Calculated properties

formula  space group  case  theory  density of states within about 0.4 eV of the Fermi level [states/eV per atom]
Ta₂MoN₃  #187  -  DFT (r2SCAN)  0.332
La₂CoSi  #160  point defect V_Si[0], periodic cell with 28 atoms  DFT-PBEsol  1.171